Computed values

Compound & Symmetry & Case & Functional & Calculated smallest direct gap [eV] \\
\hline
La2ZnNiO6 (lanthanum zinc nickel oxide) & R-3 & with the lattice vectors of La2ZnPtO6 & GW (G0W0@HSE06) & 3.156 \\